| crystal | symmetry | system | theory | orientation-averaged phonon thermal conductivity at 300 K from r²SCAN Boltzmann transport calculations [W m-1 K-1] | 300 K lattice thermal conductivity (LTC) in the lowest-κ direction from r2SCAN Boltzmann transport calculations [W m-1 K-1] | anisotropy factor κ_lat(max)/κ_lat(min) at T = 300 K from the BTE with the r2SCAN meta-GGA | average phonon broadening relative to mode frequency at 300 K from the BTE with the r2SCAN functional [%] | r2SCAN BTE coherent share of κ_lat at 300 K [%] |
|---|---|---|---|---|---|---|---|---|
| Sn4CaTe5 | No. 87 | temperature: 300 | Boltzmann equation in r²SCAN+rVV10 | 1.38 | 1.18 | 1.51 | 5.33 | 24.22 |